B3LYP-D4/C-PCM with 12 explicit outer waters run on [Ga(C3H10N2)(H2O)4]3+ in water, octahedral, singlet, ligand bound by 2 amine N; ligand, in any protonation state: 1,3-diaminopropane finished: mean bond length from Ga to the ligand's amine N = 2.056 Å, mean bond length from Ga to water = 2.031 Å, number of hydrogen bonds donated to the outer waters = 10, number of hydrogen bonds accepted from the outer waters = 3